At the PBEsol level, As2O5 (Fdd2) (+2.4% biaxial strain in the (100) plane) shows a calculated VBM–CBM gap of 2.10 eV.
According to PBEsol, LaOCl (P4/nmm) has a calculated smallest direct gap of 3.984 eV.